Computed values

GGA-PBEsol predicts that Sc2GeO5 (No. 15) (+1% uniaxial strain along [010]) has a theoretical E_g (direct) of 4.227 eV.
r2SCAN+rVV10 gives BaNb6O16 (Amm2) a theoretical E_g (direct) of 2.885 eV.
r2SCAN+D3(BJ) gives CSe2 (No. 60) a theoretical E_g (direct) of 2.357 eV.
PBEsol0 predicts that HfSTe (No. 216) has a theoretical E_g (direct) of 0.790 eV.